Within r2SCAN+rVV10//rev-vdW-DF2, the reaction MoF6(g) + B2H6(g) → Mo(s) + 2 BF3(g) + 3 H2(g) (remark: this method missed its lab check, putting depositions too far uphill) is found to have an electronic reaction energy of -4.89 eV, a reaction free energy with each gas at 1 bar (200 °C) of -6.96 eV, a reaction free energy with each gas at 1 bar (300 °C) of -7.33 eV and a reaction free energy with each gas at 1 bar (400 °C) of -7.70 eV.
Within optB88-vdW//rev-vdW-DF2, the reaction Ir(MeCp)(chd)(g) + 9/4 (CH3)3CNH2(g) → Ir(s) + 75/8 C2H4(g) + 9/4 HCN(g) (chd: 1,3-cyclohexadiene) (remark: this method missed its lab check, putting depositions too far uphill) is found to have an electronic reaction energy of 9.24 eV, a reaction free energy with each gas at 1 bar (200 °C) of 1.63 eV, a reaction free energy with each gas at 1 bar (300 °C) of 0.23 eV and a reaction free energy with each gas at 1 bar (400 °C) of -1.15 eV.
Within rev-vdW-DF2, the reaction Rh(CH2CHCH2)(CO)2(g) + 6 HCOOH(g) → Rh(s) + 11 CO(g) + 11/2 H2(g) + 3 H2O(g) (remark: this method missed its lab check, putting depositions too far uphill) is found to have an electronic reaction energy of 10.79 eV, a reaction free energy with each gas at 1 bar (200 °C) of 0.85 eV, a reaction free energy with each gas at 1 bar (300 °C) of -0.87 eV and a reaction free energy with each gas at 1 bar (400 °C) of -2.60 eV.
the reaction Ru(MeCp)2(g) + 6 N2H4(g) → Ru(s) + 12 HCN(g) + 13 H2(g) was studied in rev-vdW-DF2 (remark: this method missed its lab check, putting depositions too far uphill), where its electronic reaction energy equals 14.28 eV, its reaction free energy with each gas at 1 bar (200 °C) equals -1.53 eV, its reaction free energy with each gas at 1 bar (300 °C) equals -4.07 eV and its reaction free energy with each gas at 1 bar (400 °C) equals -6.65 eV.